* Sr4ZnCdGe4O2S12 in P-4: DFT (LDA) calculated VBM–CBM gap 2.3 eV
* AlAgGeO4 in I-4, Pb incorporated on the Al sublattice, on 1 of 5 sublattice sites: DFT (r2SCAN) energy of substitution 6.7 eV
* Ru4Pt3 in I4/mmm, neutral Ru vacancy (site 2 of 2), 35-atom cell: hybrid DFT (HSE06) DOS near E_F (about ±0.4 eV) 0.727 states/eV per atom
* Mn2WSi in Fm-3m, (110) facet, film thickness 10.1 Å: DFT (PBEsol) net magnetic moment μ 0.2 μB per atom
* Rb2SiS3 in C2/m, Cs incorporated on the Rb sublattice (5-fold site), on 1 of 12 sublattice sites: HISS+SOC calculated largest gap near E_F 4.452 eV, calculated HOMO-LUMO energy gap ΔE_HL 4.452 eV
* SrAsH in R3m, neutral H vacancy, 48 atoms per supercell: DFT (r2SCAN) mean outward displacement of first-shell atoms from the defect site -0.061 Å, greatest distance moved by any host atom 0.080 Å
* Al2W3Zr3C4 in P-3m1, neutral Al vacancy, 48 atoms per supercell: hybrid DFT (HSE06) DOS near E_F (about ±0.4 eV) 0.315 states/eV per atom
* ZrCuNaTe3 in Pnma, (001) facet, film thickness 5.4 Å: DFT (PBEsol) electron affinity χ 4.2 eV
* V2AgLi3K2O8 in P-4: MACE-MPA-0+D3(BJ) (machine-learned potential) polycrystalline transverse sound velocity 2.769 km s⁻¹, θ_D from elastic constants 389.4 K
* Hf2ZrTaSi2 in Fmm2, Nb substituting for Hf, 1 in 12: r2SCAN+SOC DOS near E_F (about ±0.4 eV) 0.433 states/eV per atom
* Li2Cu2TiS4 in I-42m, (001) surface, 16.8 Å film: DFT (PBEsol) ionization potential 3.8 eV
* Rh2In2Sn in P4/mbm, (100) surface, 10.6 Å film: HISS+SOC DOS near E_F (about ±0.2 eV) 0.413 states/eV per atom
* Al3AuSc2 in R-3m, neutral antisite Al on the Sc sublattice, 24 atoms per supercell: DFT (r2SCAN) DOS near E_F (about ±0.4 eV) 0.597 states/eV per atom
* Hg2SiTe4 in I-42m, (101) facet, film thickness 5.6 Å: HISS electron affinity χ 3.5 eV
* Pt10In5Ga in P2/m: hybrid DFT (HSE06) calculated VBM–CBM gap 0.0 eV
* Sn2GeSi9 in Pmm2, neutral Si vacancy (site 5 of 9), 48 atoms per supercell: DFT (r2SCAN) mean outward displacement of first-shell atoms from the defect site -0.117 Å, greatest distance moved by any host atom 0.218 Å